DFT results

Calculations on atomic O on Al-terminated RuAl(100) with 13.0 O per nm² preadsorbed (surface cell area 1.07 nm²) with rev-vdW-DF2 (remark: this method missed its lab check on clean surfaces; the surface itself rearranges; the layer rearranges into a lower form than its reference; may include a further rebuilding of the surface) yield a ΔEf [H2O(g)/H2(g) reference] of -0.93 eV and a change in adsorption energy relative to the clean surface (positive = weaker binding) of 0.18 eV.